Computed values

compound	system	functional	remark	standard Gibbs energy difference (products − reactants) at 25 °C [kJ mol⁻¹]
the aqueous conversion of [In(CH3N5)(OH)(H2O)4]²⁺ (octahedral, singlet, ligand bound by 1 ring N, protonated at ring N) to [In(CH3N5)(OH)(H2O)5]²⁺ (pentagonal bipyramidal, singlet, ligand bound by 1 ring N, protonated at ring N)	balanced by liquid water; ligand, in any protonation state: 5-aminotetrazolate	ωB97M-V/SMD//B3LYP-D4 with no outer waters	not checked against measurements	21.8
aqueous conversion of [Sb(NO3)(OH)2(H2O)2] (distorted square pyramidal, singlet, ligand bound by 1 O) to [Sb(NO3)(OH)2] (trigonal pyramidal, singlet, ligand bound by 1 O)	balanced by liquid water; ligand, in any protonation state: nitrate	LC-ωPBE-D3(BJ)/SMD//B3LYP-D4 with no outer waters	not checked against measurements	-22.1
aqueous conversion of [Fe(C2HO4)(H2O)5]²⁺ (octahedral, sextet, ligand bound by 1 carboxyl O, protonated at carboxyl O) to [Fe(C2HO4)(H2O)4]²⁺ (octahedral, sextet, ligand bound by 2 carboxyl O, protonated at carboxyl O)	balanced by liquid water; ligand, in any protonation state: oxalate	PBE0-D3(BJ)/SMD//B3LYP-D4 with no outer waters	not checked against measurements	-6.2
aqueous conversion of [VO2(C4H6O6)(H2O)3]⁺ (distorted octahedral, singlet, ligand bound by 1 carboxyl O, protonated at alcohol O ×2 and carboxyl O ×2) to [VO(C4H5O6)(OH)(H2O)2]⁺ (trigonal bipyramidal, singlet, ligand bound by 1 alcohol O, protonated at alcohol O and carboxyl O ×2)	balanced by liquid water; ligand, in any protonation state: L-tartrate	LC-ωPBE-D3(BJ)/SMD//B3LYP-D4 with no outer waters	not checked against measurements	-4.7
the aqueous conversion of [Ce(C2O4)(H2O)6]²⁺ (square antiprismatic, singlet, ligand bound by 2 carboxyl O) to [Ce(C2HO4)(OH)(H2O)6]²⁺ (dodecahedral, singlet, ligand bound by 1 carboxyl O, protonated at carboxyl O)	balanced by liquid water; ligand, in any protonation state: oxalate	PBE0-D3(BJ)/SMD//B3LYP-D4 with no outer waters	not checked against measurements	18.1
aqueous conversion of [CoF3(H2O)3] (octahedral, singlet) to [CoF3(H2O)3] (octahedral, quintet)	-	ωB97M-V/SMD//B3LYP-D4 with no outer waters	not checked against measurements	-12.1
aqueous conversion of [BaCl(OH)(H2O)7] (distorted tricapped trigonal prismatic, singlet) to [BaCl(OH)(H2O)3] (trigonal bipyramidal, singlet)	atom balance closed with H2O(liq)	r2SCAN-D4/SMD//B3LYP-D4 with no outer waters	not checked against measurements	19.9
aqueous conversion of [Ni(C3H2O4)(OH)(H2O)3]⁻ (octahedral, triplet, ligand bound by 2 carboxyl O) to [Ni(C3H2O4)(OH)(H2O)4]⁻ (octahedral, triplet, ligand bound by 1 carboxyl O)	balanced by liquid water; ligand, in any protonation state: malonate	ωB97M-V/SMD//B3LYP-D4 with no outer waters	not checked against measurements	12.7
aqueous conversion of [CeF2(OH)(H2O)2] (distorted trigonal bipyramidal, doublet) to [CeF2(OH)(H2O)] (tetrahedral, doublet)	atom balance closed with H2O(liq)	PBE0-D3(BJ)/SMD//B3LYP-D4 with no outer waters	not checked against measurements	1.2
the aqueous conversion of [Co(NH2OH)(H2O)5]²⁺ (octahedral, quartet, ligand bound by 1 O on N, protonated at amine N) to [Co(NH2OH)(H2O)5]²⁺ (octahedral, quartet, ligand bound by 1 amine N, protonated at O on N)	ligand, in any protonation state: hydroxylamine	ωB97M-V/SMD//B3LYP-D4 with no outer waters	not checked against measurements	-6.5
aqueous conversion of [Bi(SO4)(H2O)6]⁺ (capped trigonal prismatic, singlet, ligand bound by 1 sulfuryl O) to [Bi(SO4)(H2O)7]⁺ (dodecahedral, singlet, ligand bound by 1 sulfuryl O)	balanced by liquid water; ligand, in any protonation state: sulfate	r2SCAN-D4/SMD//B3LYP-D4 with no outer waters	not checked against measurements	-0.1
aqueous conversion of [Hf(C3H2O4)2(H2O)3] (capped trigonal prismatic, singlet, ligand bound by 4 carboxyl O) to [Hf(C3H2O4)2(H2O)4] (square antiprismatic, singlet, ligand bound by 4 carboxyl O)	balanced by liquid water; ligand, in any protonation state: malonate	ωB97M-V/SMD//B3LYP-D4 with 12 explicit outer waters and a learned potential's vibrations	not checked against measurements; unsure by about 10 kJ/mol	22.0
aqueous conversion of [TeCl(OH)3(H2O)2] (distorted octahedral, singlet) to [TeCl(OH)3] (seesaw, singlet)	atom balance closed with H2O(liq)	ωB97M-V/SMD//B3LYP-D4 with no outer waters	not checked against measurements	-17.4
aqueous conversion of [Ta(C2H3O2)(OH)5]⁻ (octahedral, singlet, ligand bound by 1 carboxyl O) to [Ta(C2H3O2)(OH)5]⁻ (pentagonal bipyramidal, singlet, ligand bound by 2 carboxyl O)	ligand, in any protonation state: acetate	LC-ωPBE-D3(BJ)/SMD//B3LYP-D4 with no outer waters	not checked against measurements	7.5
aqueous conversion of [WO2(HPO4)(OH)2(H2O)]²⁻ (distorted octahedral, singlet, ligand bound by 1 phosphoryl O, protonated at phosphoryl O) to [WO3(H2PO4)(OH)]²⁻ (trigonal bipyramidal, singlet, ligand bound by 1 phosphoryl O, protonated at phosphoryl O ×2)	balanced by liquid water; ligand, in any protonation state: phosphate	PBE0-D3(BJ)/SMD//B3LYP-D4 with no outer waters	not checked against measurements	-7.1
the aqueous conversion of [AsO2(HO2)(OH)]⁻ (tetrahedral, singlet, ligand bound by 1 O, protonated at O) to [As(HO2)(OH)5]⁻ (octahedral, singlet, ligand bound by 1 O, protonated at O)	balanced by liquid water; ligand, in any protonation state: peroxide	LC-ωPBE-D3(BJ)/SMD//B3LYP-D4 with no outer waters	not checked against measurements	33.8